When PdS2 (space group C2/m) is calculated with r2SCAN + SOC (remark: The undoped crystal's own electrons and holes change the coefficient by 10 μV/K or more up to 10¹⁹ per cm³ at 300 K, up to 10²⁰ at 600 K and up to 10²⁰ at 900 K, and the second set's often at heavier doping and lower temperature too. Those values, of which some even have their sign reversed, hang on the gap, and on giving electrons and holes the same relaxation time. r2SCAN usually makes a gap too narrow. HSE06 gives these bands a gap of 0.84 eV), the number density of carriers of each sign without doping at 300 K is 1.4e+18 cm⁻³, the number density of carriers of each sign without doping at 600 K is 2.4e+19 cm⁻³ and the number density of carriers of each sign without doping at 900 K is 8.6e+19 cm⁻³. When holes in InScAg2O4 (space group P-3m1) is calculated with HSE06 + SOC, the S (900 K, doping 1e+18 cm⁻³) is 825 μV/K, the S (900 K, doping 1e+19 cm⁻³) is 626 μV/K, the S (900 K, doping 1e+20 cm⁻³) is 428 μV/K and the S (900 K, doping 1e+21 cm⁻³) is 232 μV/K.